DFT results

Calculations on CCHCO* → CHC* + CO* on Pt(111) with harmonic transition-state theory on rev-vdW-DF2 (remark: this method missed its lab check on barriers) yield a log10(kf/s⁻¹) at 200 °C of 5.2, a log10(kf/s⁻¹) at 300 °C of 6.7, a log10(kf/s⁻¹) at 400 °C of 7.8 and a log10 of the reverse rate constant in s⁻¹ at 300 °C, per site at unit coverages of 5.3. With harmonic transition-state theory on rev-vdW-DF2, we obtain for Rh(CH2CHCH2)(CO)2* → Rh(CH2CHCH)(CO)2* + H* on Rh-precovered Al/Rh-terminated RhAl(110) (15.8 Rh/nm²) (1.01 nm² cell) (remark: this method missed its lab check on clean surfaces' barriers; it may split as it lands; may be too fast, as any rise to the separated fragments isn't counted) a log10(kf/s⁻¹) at 200 °C of 12.0, a log10(kf/s⁻¹) at 300 °C of 12.1 and a log10(kf/s⁻¹) at 400 °C of 12.2. Calculations on Mo(NH2)(CO)4* dissociation to Mo(NH)(CO)4* and H* on the Mo/N termination of β-Mo2N(001) with harmonic transition-state theory on RPBE//rev-vdW-DF2 (remark: a ligand is bound by another atom than usual; the barrier may be far too high, as the path may not begin at the reactant's lowest pose) yield a log10(kf/s⁻¹) at 200 °C of -3.3, a log10(kf/s⁻¹) at 300 °C of -0.4 and a log10(kf/s⁻¹) at 400 °C of 1.7. Calculations on the reaction Al(CH3CH(CH2)CH3)(EtCp)* → Al(CH3CH(CH2)CH3)* + (EtCp)* on Al/Ru-terminated RuAl(110) with harmonic transition-state theory on optB88-vdW//rev-vdW-DF2 (remark: the same calculation in rev-vdW-DF2 missed its lab check on barriers; an adsorbate's ring lies on the surface, and has nearly left its metal) yield a log10(kf/s⁻¹) at 200 °C of 11.4, a log10(kf/s⁻¹) at 300 °C of 11.7 and a log10(kf/s⁻¹) at 400 °C of 11.9. With harmonic transition-state theory on RPBE//rev-vdW-DF2, we obtain for the reaction AlH3(N(CH3)3)* → AlH2(N(CH3)3)* + H* on Al-terminated Al3Ti(110) precovered with 7.1 Br per nm² (1.4 nm² cell) (remark: the surface itself rearranges; an adsorbed state may be short-lived; the layer has a lower arrangement that the search missed; the layer rearranges into a higher form than its reference, and a lower one may exist; the search may have missed a lower arrangement of the layer; may include a further rebuilding of the surface; may be too fast, as any rise to the separated fragments isn't counted) a log10(kf/s⁻¹) at 200 °C of 6.3, a log10(kf/s⁻¹) at 300 °C of 7.5 and a log10(kf/s⁻¹) at 400 °C of 8.3. With harmonic transition-state theory on r2SCAN+rVV10//rev-vdW-DF2, we obtain for the elementary step SiHCl3* → SiHCl2* + Cl* on RuSi(110) (CsCl structure, Ru/Si termination) precovered with 12.3 O nm⁻² (0.97 nm² cell) (remark: the same calculation in rev-vdW-DF2 missed its lab check on clean surfaces' barriers; the surface itself rearranges; the layer rearranges into a lower form than its reference; the layer has a lower arrangement that the search missed; the barrier may be too high, as the path starts above the reactants' lowest state; counts from the reactant's rearranged layer; the top may be too high, as its layer is in a higher form than the reactant's; the search may have missed a lower arrangement of the layer; may include a further rebuilding of the surface) a log10(kf/s⁻¹) at 200 °C of -21.5, a log10(kf/s⁻¹) at 300 °C of -15.7 and a log10(kf/s⁻¹) at 400 °C of -11.6. With harmonic transition-state theory on r2SCAN+rVV10//rev-vdW-DF2, we obtain for AlH(CH3)2* → AlH(CH3)* + CH3* on Al3Ta(110) with Al termination and a CH3 precoverage of 8.6 per nm² (1.4 nm² cell) (remark: the same calculation in rev-vdW-DF2 missed its lab check on clean surfaces' barriers; an adsorbed state may be short-lived; the layer has a lower arrangement that the search missed; the surface itself rearranges; the layer rearranges into a higher form than its reference, and a lower one may exist; only an estimate, as no saddle converged; may be too fast, as any rise to the separated fragments isn't counted; a reactant or product has no intact minimum) a log10(kf/s⁻¹) at 200 °C of 4.6, a log10(kf/s⁻¹) at 300 °C of 5.4 and a log10(kf/s⁻¹) at 400 °C of 6.0. Calculations on the reaction SiCl3N(CH3)2* → N(CH3)2* + SiCl3* on Si-terminated ZrSi2(021) (axes c < a < b) with harmonic transition-state theory on rev-vdW-DF2 (remark: this method missed its lab check on barriers; a lower path, on which other bonds change too, may exist; only an estimate, as no saddle converged) yield a log10(kf/s⁻¹) at 200 °C of -1.9, a log10(kf/s⁻¹) at 300 °C of 0.5, a log10(kf/s⁻¹) at 400 °C of 2.3, a log10 of the reverse rate constant in s⁻¹ at 300 °C, per site at unit coverages of -10.2 and a log₁₀ of the surface reaction probability per collision from the gas phase at 300 °C of -11.5.